{"compound": "N2NaNb", "space_group": "Pna21", "method": "r2SCAN+rVV10", "average volume per atom [Å^3/atom]": 15.3}
{"compound": "Na3LiTi2O6", "space_group": "P1", "method": "HSE06, of the electrons alone, at long wavelengths", "birefringence": 0.222, "RI": 1.724}